DFT results

| formula | space group | case | theory | volume [Å³ per atom] |
|---|---|---|---|---|
| Pb2Ge2SeTe3 | Pmmm | - | DFT-PBEsol | 28.7 |
| ZrNiSi2 | Pmn2_1 | (100) in-plane biaxial strain of -1.5% | DFT-PBEsol | 13.8 |
| Cd3SSe2 | Immm | - | rev-vdW-DF2 | 22.5 |
| Ta3Nb2C5 | C2/m | -1.2% biaxial strain in the (010) plane | PET-OMat-S (machine-learned potential) | 11.1 |